4H-SiC (space group P63mc), Co on Si's site, 4H polytype, charge 0, spin 1/2, on the hexagonal site of Si, about Cs symmetry, nucleus: Co with 4 C at 1.92 to 1.96 Å, part of the defect and with the most spin
functional: HSE06
remark: transition-metal guests' couplings missed their lab check; may be spin-contaminated; the orbital term is left out, and may be large
smallest-magnitude principal value of the ⁵⁹Co hyperfine tensor: -168 MHz
⁵⁹Co principal hyperfine coupling constant (second largest in magnitude): 171 MHz
principal value of A(⁵⁹Co) with the largest absolute value: -208 MHz
core-polarization contribution to the isotropic hyperfine coupling of ⁵⁹Co: -360 MHz

PhSH adsorbed on Si(100)-(2×1), with one H on each dimer atom, coverage 0.85 per nm², intact
functional: r2SCAN+rVV10
adsorbate charge state from Bader charge analysis (net charge, electron gain negative): 0.00 e
vacuum energy level shift on adsorption: -0.08 eV

O vacancy in amorphous In–Ga–Zn–O with a cation ratio In:Ga:Zn of 3:1:1
functional: HISS
remark: a learned potential made the glass; not checked against measurements
σ of the lowest one-hop vacancy barrier over sites, charge +2: 0.38 eV

amorphous InGaZnO4 of low density (4.75 g/cm³), O atom (bonded to 3 In and 1 Zn; 3.46 Å from the defect) at an O vacancy (charge 0; the missing O was bonded to 2 In and 1 Zn; nearest metals In at 1.8 Å, Zn at 2.2 Å, In at 2.5 Å, Ga at 3.3 Å and In at 3.6 Å)
functional: HSE06 on r2SCAN geometries
remark: such values missed their lab check; a learned potential made the glass; includes a lasting rearrangement of the glass
¹⁷O quadrupole coupling constant (C_Q): 3.63 MHz

AlCl3 adsorbed on Ru(0001)
functional: r2SCAN+rVV10//rev-vdW-DF2
remark: the same calculation in rev-vdW-DF2 missed its lab check on binding energies; some starts fell apart, so it may be short-lived
harmonic Gibbs free energy of adsorption at 10 Pa and 200 °C: -1.44 eV
harmonic Gibbs free energy of adsorption at 10 Pa and 300 °C: -1.19 eV
harmonic Gibbs free energy of adsorption at 10 Pa and 400 °C: -0.95 eV

trimethyl(pyrrolidino)silane adsorbed on bare RuO2(110), molecularly adsorbed at 0.85 per nm²
functional: r2SCAN+rVV10
remark: this method missed its lab check; the slab's magnetism is unchecked; the slab's magnetism is probably much exaggerated; at best metastable, as a reacted form is lower in r2SCAN+rVV10
binding energy to the surface (negative if bound): -1.82 eV

gaseous MnI(CO)3, name: tricarbonyliodomanganese
functional: r2SCAN-D4//ωB97X-D3(BJ)
remark: not checked against measurements; the double hybrid and the other functionals disagree; a ground state's spin is unsure
vertical ionisation energy (VIE): 9.01 eV

GaN, gallium-site nickel, charge 0, spin 3/2, about C3v symmetry, nucleus: Ni with 4 N at 1.94 to 1.95 Å, part of the defect and with the most spin
functional: PBEsol on HSE06 geometries
atomic spin population (Voronoi partitioning): 1.701 electrons

wurtzite AlN with Y on 16.7% of the cation sites, (0001) film at +2% biaxial strain, one quasi-random Al40Y8N48 cell, uniform polarization reversal through the layered hexagonal structure
functional: r2SCAN+rVV10
transition-state cell volume normalised by the number of cation sites: 21.25 Å³
axial ratio c/a of the saddle-point configuration: 1.380
calculated E_gap (at the transition state): 2.47 eV

N on O's site in amorphous Ga2O3, at an O site originally bonded to Ga at 1.90 Å, Ga at 1.90 Å, Ga at 1.98 Å
functional: DD-PBE0
remark: a learned potential made the glass; not checked against measurements, and a related check on crystals missed; one site in one model
energy change on filling the oxygen vacancy from ½N₂ (charge 0 before and -1 after, Fermi level at the conduction band edge, negative if favourable): -1.70 eV
energy change on filling the oxygen vacancy from ½N₂ (charge +2 before and -1 after, Fermi level at the conduction band edge, negative if favourable): -4.02 eV

W (space group Im-3m), O–vacancy complex, O neighboring 5 W, incl. vacancy formation, μ_O from O₂(g)
functional: r2SCAN
remark: not checked against measurements
heat of solution without zero-point correction: 1.13 eV
zero-point-corrected energy of solution ΔE_sol: 1.15 eV

amorphous SiO2 with 2.1 OSiMe3 and 2.1 OH per nm², C atom (in CH2O2; bonded to H and 2 O, and to C of the surface) of reacted HCOOH (turned into C2H5O2 (with CH3 from the slab, on Si)), at a coverage of 0.69/nm²
functional: r2SCAN+rVV10
remark: one small patch, and a learned potential made the glass; the surface is metastable, as it has a lower form; other products may be lower
bond length d(C-H): 1.10 Å
smallest bonded C–O distance: 1.40 Å
maximum bond distance r_max(C–O): 1.42 Å
C–C bond length to the surface: 1.51 Å
height relative to the topmost heavy atom of the surface before adsorption: -0.6 Å

nitrogen incorporated in place of oxygen in an amorphous In-Zn-O network (In-to-Zn ratio of 1 to 1), O site originally coordinated by Zn (1.93 Å) and three In (2.11, 2.13 and 2.62 Å)
functional: HSE06
remark: a learned potential made the glass; not checked against measurements, and a related check on crystals missed; a single hole may be bound too weakly; one site in one model
effective electron correlation energy (U): 0.03 eV

electron-attachment-induced cleavage of vapor-phase WF₅(NH₂) into neutral WF₄(NH₂) and the atomic fluorine anion
functional: B2GP-PLYP-D3(BJ)//ωB97X-D3(BJ)
remark: not checked against measurements
reaction threshold energy from thermochemistry at 0 K: 1.06 eV

3C-SiC (F-43m) with In on 3.7% of the C sites (1.8×10²¹ cm⁻³), periodic array of neutral dopants, at the undoped r2SCAN lattice, no spin-orbit coupling
functional: TASK on r2SCAN geometries
remark: not checked against measurements
spin magnetic moment per dopant atom: 0.66 μB
In magnetic moment: 0.17 μB
magnetization on the sites adjacent to In: 0.13 μB

rutile SnO₂ (space group P4₂/mnm), hydrogen-vacancy pair (Hᵢ–Vac_Sn), charge state -3
functional: r2SCAN
remark: such values missed their lab check
initial-state chemical shift of the O 1s binding energy with respect to the defect-free host, averaged over 2 atoms located 3.5 Å from the center of the defect: -0.94 eV